Computed values

Calculations on TaCr2Ga (P4/mmm, No. 123) with WC yield an average DOS within approximately ±0.2 eV of the Fermi level of 1.047 states/eV per atom, a Fermi-surface average of v_F of 2.432 10⁵ m/s, a spin polarisation near the Fermi level of 37.98 % and a maximum site-projected spin moment of 1.131 Bohr magnetons.
Calculations on PuGa (P4/mmm, No. 123) with GGA-PBEsol (remark: not the ground state) yield an average DOS within approximately ±0.2 eV of the Fermi level of 2.072 states/eV per atom, a Fermi-surface average of v_F of 1.897 10⁵ m/s, a spin polarisation near the Fermi level of 69.96 %, a maximum site-projected spin moment of 5.219 Bohr magnetons and an energy per atom referenced to the I4/mmm structure of 5.51 meV per atom.
Calculations on HfTiNbSn (P4mm, No. 99) (biaxial ε_∥ = -1.6%, (001) plane) with TASK yield an average DOS within approximately ±0.2 eV of the Fermi level of 0.571 states/eV per atom and a Fermi-surface average of v_F of 4.452 10⁵ m/s.
Calculations on Hf4InC2Sb (P-6m2) with HSE (remark: doubtful: the average over energy may be far from the value at the Fermi level itself, and can even change the other way) yield an average DOS within approximately ±0.2 eV of the Fermi level of 0.251 states/eV per atom.
Calculations on CrP2Se6 (R3, No. 146) with r²SCAN yield an average DOS within approximately ±0.2 eV of the Fermi level of 0.474 states/eV per atom and a maximum site-projected spin moment of 2.945 Bohr magnetons.
With vdW-DF2, we obtain for LaZrCo2Ge2 (P-3m1) an average DOS within approximately ±0.2 eV of the Fermi level of 0.725 states/eV per atom.
With rMGGAC, we obtain for CoNiW2P4 (P-3m1, No. 164) (remark: doubtful: the run may have ended in a false, metastable or unconverged electronic or spin state) an average DOS within approximately ±0.2 eV of the Fermi level of 0.319 states/eV per atom.
Calculations on MgRuIn (Amm2, No. 38) (biaxial ε_∥ = -1.2%, (001) plane) with r²SCAN+D3(BJ) (remark: doubtful: the average over energy may be far from the value at the Fermi level itself, and can even change the other way) yield an average DOS within approximately ±0.2 eV of the Fermi level of 0.360 states/eV per atom.